DFT results

Crystal & Case & Functional & Remark & Result \\
\hline
SiH3SiH2 adsorbed on Mo(110) precovered with 10.7 Si per nm² & 1.12 nm² cell & rev-vdW-DF2 & - & net charge of the adsorbed species by Bader analysis 0.16 e; adsorption-induced work function change -0.20 eV; upper end of the adsorbate's harmonic vibrational spectrum 2158 1/cm \\
CHCHCHCHC(CH)O on the (211) surface of iridium & - & rev-vdW-DF2 & - & net charge of the adsorbed species by Bader analysis -0.72 e; adsorbate-induced work function change, one adsorbate per 1.09 nm² -0.70 eV; upper end of the adsorbate's harmonic vibrational spectrum 3059 1/cm \\
cyclo[CCCCHCHCH] adsorbed on Ru(10-15) & - & rev-vdW-DF2 & - & net charge of the adsorbed species by Bader analysis -0.97 e; adsorbate-induced work function change, one adsorbate per 1.35 nm² -0.32 eV; upper end of the adsorbate's harmonic vibrational spectrum 3087 1/cm \\
CCO on O-precovered Rh(211) (16.9 O/nm²) & surface cell area 1.07 nm² & rev-vdW-DF2 & the surface itself rearranges; the layer rearranges into a lower form than its reference; may include a further rebuilding of the surface; the layer is metastable & net charge of the adsorbed species by Bader analysis -0.20 e; adsorption-induced work function change -0.06 eV; upper end of the adsorbate's harmonic vibrational spectrum 2081 1/cm \\
CF2 adsorbed on fluorinated monoclinic HfO2(001), with 7.6 bridging F per nm² & coverage 0.95 per nm², intact & r2SCAN+rVV10 & one of several forms of this termination; the surface is metastable, as it has a lower form; at best metastable, as a reacted form is lower in r2SCAN+rVV10 & net charge of the adsorbed species by Bader partitioning -0.04 e; change in vacuum level on adsorption 0.51 eV \\
SiF4 adsorbed on bare α-quartz SiO2(0001) with siloxane-bridge termination & non-dissociative adsorption, θ = 0.70 nm⁻² & r2SCAN+rVV10 & - & net charge of the adsorbed species by Bader partitioning -0.01 e; change in vacuum level on adsorption 0.05 eV \\
SiH2I2 precursor or reactant on an unpassivated α-Al2O3(0001) surface & non-dissociative adsorption, θ = 0.73 nm⁻² & r2SCAN+rVV10 & at best metastable, as a reacted form is lower in r2SCAN+rVV10 & net charge of the adsorbed species by Bader partitioning 0.01 e; change in vacuum level on adsorption 0.16 eV \\
(3-aminopropyl)triethoxysilane adsorbed on Si(100)-(2×1), with one OH and one H on each dimer, and every OH on the same side of the row & coverage 0.42 per nm², intact & r2SCAN+rVV10 & - & net charge of the adsorbed species by Bader partitioning 0.11 e; change in vacuum level on adsorption -0.48 eV \\
Al(CH3CH(CH2)CH3)Cl on the Al-terminated Al3Ta(110) surface & - & rev-vdW-DF2 & - & net charge of the adsorbed species by Bader analysis -0.34 e; adsorbate-induced work function change, one adsorbate per 1.4 nm² -0.04 eV; upper end of the adsorbate's harmonic vibrational spectrum 3000 1/cm \\